Computed values

According to DFT-HSE06, the (010) surface of Sc3Ga2N5 (Immm) (6.7 Å film) has a surface formation energy of 1.07 J/m2.

According to DFT-PBEsol, a thin (110)-oriented layer of SrCa2Al (~8 Å thick, indexed on the ordered crystal's axes, outermost Ca replaced by Y) has a N(E) within ~0.2 eV of EF of 1.212 states/eV per atom.

According to DFT-HSE06, tetragonal EuCoGe3 (I4mm) has a N(E) within ~0.2 eV of EF of 0.304 states/eV per atom, a near-EF spin polarization of 15.42 % and a maximum local spin moment of 6.880 μB.

According to PBEsol+DMFT, tetragonal Co4NiSi5 (P4/m) has a largest screened d-shell local moment in the paramagnetic phase of 0.212 μB and an instantaneous d-shell moment (maximum over sites) of 1.307 μB.

At the OFR2 level, the (1 0 0) facet of tetragonal SrPd2ZnAl (I-4m2) (8.3-Å-thick slab) (remark: doubtful: it includes the strain energy of another functional's geometry) shows a surface formation energy of 1.07 J/m2.

At the DFT-r2SCAN level, the (1 1 0) facet of tetragonal La2AuGe (P4/mmm) (7.7-Å-thick slab) shows a N(E) within ~0.2 eV of EF of 0.686 states/eV per atom.

According to HSE03, a neutral Mg vacancy (site 2 of 4) in Mg9In2Sn (P4/mmm) (24-atom cell) has a N(E) within ~0.4 eV of EF of 0.380 states/eV per atom.

At the DFT-HSE06 level, the (0001) surface of FeCo4 (P-3m1) (20.2 Å film) shows a magnetic moment of 2.10 μB per atom.